* CaZn2 (space group Imma, orthorhombic): r²SCAN electronic density of states near the Fermi level (within about 0.2 eV) 0.473 states/eV per atom
* NbMo (space group Pm-3m, cubic): GGA-PBEsol electronic density of states near the Fermi level (within about 0.2 eV) 0.580 states/eV per atom
* NaMoSO (space group R3m, rhombohedral), +2% equibiaxial strain in (0001), other strain components zero: PW91 electronic density of states near the Fermi level (within about 0.2 eV) 0.455 states/eV per atom, mean magnitude of the group velocity on the Fermi surface 4.270 10⁵ m/s
* Mo3Ag (space group P2/m, monoclinic), uniaxial strain ∥ [100]: +1.5%: GGA-PBE electronic density of states near the Fermi level (within about 0.2 eV) 0.723 states/eV per atom
* MoReS4 (space group Pm, monoclinic), uniaxial strain ∥ [100]: -0.5%: r²SCAN electronic density of states near the Fermi level (within about 0.2 eV) 0.494 states/eV per atom
* IrNi3Ge2Si2 (space group Pm): GGA-PBE electronic density of states near the Fermi level (within about 0.2 eV) 0.299 states/eV per atom
* TaMoN (space group P4/nmm, tetragonal), (110) plane strained biaxially by -2.25%: LAK electronic density of states near the Fermi level (within about 0.2 eV) 0.237 states/eV per atom
* rammelsbergite (nickel diarsenide), (001) plane strained biaxially by +1.6%: rev-vdW-DF2 electronic density of states near the Fermi level (within about 0.2 eV) 0.428 states/eV per atom, elastic strain energy 5.082 meV/atom, mean in-plane normal stress in the tension-positive convention 2.746 GPa
* Ba2RuSnO6 (space group P4/mmm, tetragonal): GGA-PBE electronic density of states near the Fermi level (within about 0.2 eV) 0.307 states/eV per atom, spin polarization around the Fermi energy -61.57 %, highest spin magnetic moment among all atomic sites 1.498 μ_B
* CaCoNiP2 (space group I-4m2, tetragonal): r²SCAN electronic density of states near the Fermi level (within about 0.2 eV) 0.369 states/eV per atom, spin polarization around the Fermi energy -15.54 %, highest spin magnetic moment among all atomic sites 1.167 μ_B
* V3GeN (space group Cmcm, orthorhombic): rev-vdW-DF2 electronic density of states near the Fermi level (within about 0.2 eV) 0.772 states/eV per atom
* CoBiTe (space group P2/m, monoclinic), ε = +2.4% along [100], all other strain components zero: DFT-LDA electronic density of states near the Fermi level (within about 0.2 eV) 0.587 states/eV per atom